Simulation summary

formula & symmetry & system & method & remark & conduction band minimum below the vacuum level [eV] & lab value \\
\hline
rhombohedral ZnSiN$_{2}$(11-20) & #166 & 7.1 Å slab & PBEsol & - & 4.36 & - \\
monoclinic Ga$_{4}$SeS$_{3}$ & #8 & free-standing 2D crystal, 3 layers thick & PBE+D3(BJ) & doubtful & 4.33 & - \\
trigonal GaAlNAs(11-20) & #156 & 7.0 Å slab & PBEsol & - & 3.99 & - \\
hexagonal BN & #187 & free-standing 2D crystal, 3 layers thick & r2SCAN & - & 1.06 & BN (cubic, F-43m): electron affinity -0.3 eV \\
zinc blende AlAs(110) & #216 & 12.2 Å slab & PBE & - & 4.29 & AlAs (zincblende, F-43m): electron affinity 3.5 eV (298 K) \\
rhombohedral ReAg$_{2}$Cl$_{6}$ & #148 & free-standing 2D crystal, 1L nanosheet & vdW-DF-C09 & - & 5.69 & - \\
monoclinic SnSSe & #8 & free-standing 2D crystal, 1L nanosheet & r2SCAN+rVV10 & doubtful & 5.16 & - \\
hexagonal GaS & #186 & free-standing 2D crystal, 2 layers thick & LDA & - & 3.98 & - \\